Computed values

Task: estimate the r2SCAN+D3(BJ) result for BiLaO6Ru2 [Imm2].
Answer: near-Fermi-level density of states (DOS, window half-width ≈ 0.4 eV) 0.467 states/eV per atom, spin polarization near the Fermi level -76.50 % and maximum local spin moment 0.673 Bohr magnetons